Calculated properties

crystal	symmetry	theory	result
Ac4Ir2S	R-3m	r²SCAN+rVV10	Ac–Ir nearest-neighbor distance 2.92 Å; Ac–S nearest-neighbor distance 3.18 Å
Ti7Nb3	Immm	r2SCAN meta-GGA	average Ti Bader charge 0.63 e; average Nb Bader charge -1.47 e
LaYGaGe	Amm2	r2SCAN meta-GGA	gallium 4s occupation number per atom 1.1; barycentre of the filled part of the Ga 4s band referenced to the Fermi energy -6.09 eV; gallium 4p occupation number per atom 2.2; barycentre of the filled part of the Ga 4p band referenced to the Fermi energy -2.09 eV; germanium 4s occupation number per atom 1.3; barycentre of the filled part of the Ge 4s band referenced to the Fermi energy -8.52 eV
Ca6PtAu	Amm2	r2SCAN meta-GGA	DOS at the Fermi level (SOC included) 0.69 per eV per atom
chalcopyrite CuAlSe2	-	r²SCAN + spin-orbit coupling	valence-band Δ_SO 0.096 eV; valence-band spin-splitting energy 5 meV; VB spin-splitting coefficient α 0.14 eV Å; conduction-band spin splitting 0.00 meV
La2Pd2Cu15	R-3m	r2SCAN meta-GGA	volume per atom 14.3 A^3/atom
Rb2CuCr4O14·2H2O	P-1	HSE06 hybrid DFT	computed band gap 3.73 eV
LaSe2S	Cmcm	r²SCAN+rVV10	Drude plasma frequency 6.69 eV; root-mean-square Fermi velocity 15.9 ×10⁵ m/s; bulk resistivity × electron mean free path 17.5 ×10⁻¹⁶ Ω m²; lowest plasma frequency ω_p 0.25 eV; ω_p,max 8.23 eV; ρ × λ (best axis) 11.6 ×10⁻¹⁶ Ω m²